Computed values

r2SCAN predicts that LiSc2Os (space group No. 225) has a ρ of 6.91 g/cm³, a cohesive energy (E_coh) of 4.76 eV per atom and a DOS at EF of 0.716 per eV per atom. r2SCAN+rVV10 gives SrIr2Si2 (space group No. 139) a ρ of 9.97 g/cm³, a signed distance to the hull of all other phases (positive above) of -127 meV per atom, a cohesive energy (E_coh) of 6.30 eV per atom and a DOS at EF of 0.24 per eV per atom.